Computed values

Tantalum on a lattice site in c-Si (neutral, 1 unpaired electron) was studied in r²SCAN (remark: rough, as its electronic state depends on the k-points; sensitive to a small gap between the defect's levels), where its stretching force constant between tantalum and each of its 4 nearest silicon atoms equals 9.9 eV/Å².